{"formula": "CrSb2", "sg": "Pnnm", "case": "(010) surface, 10.1 Å film", "xc": "PBEsol", "surface energy [J/m2]": 1.04}
{"formula": "Ga2Al3As2Sb3", "sg": "Cm", "case": "(010) surface, 6.4 Å film", "xc": "PET-OMAD-S (machine-learned potential)", "surface energy [J/m2]": 0.61}
{"formula": "α-cristobalite silica(100) slab", "sg": "P41212", "case": "5.1 Å thick", "xc": "non-SCC DFTB (tight binding)", "surface energy [J/m2]": 0.88, "lab value": "SiO2 (amorphous): mean surface energy 0.259 J/m² (296 K, surface in air, HF solution calorimetry)"}
{"formula": "beta-ruthenium tetraphosphide(001) slab", "sg": "P-1", "case": "4.7 Å thick", "xc": "PET-MAD-S 1.6 (machine-learned potential)", "surface energy [J/m2]": 1.50}
{"formula": "HfNi2Si2", "sg": "I4/mmm", "case": "(100) surface, 3.8 Å film", "xc": "PBE", "surface energy [J/m2]": 2.02}
{"formula": "VAlBi", "sg": "P3112", "case": "(0001) surface, 4.8 Å film", "xc": "vdW-DF-cx", "surface energy [J/m2]": 0.77}
{"formula": "monoclinic ZrWN2O2(010) slab", "sg": "Pc", "case": "10.2 Å thick", "xc": "PBE", "surface energy [J/m2]": 0.21}
{"formula": "ScZrCu2", "sg": "P4/mmm", "case": "(110) surface, 9.0 Å film", "xc": "PBE", "remark": "doubtful: it includes the strain energy of another functional's geometry", "surface energy [J/m2]": 1.35}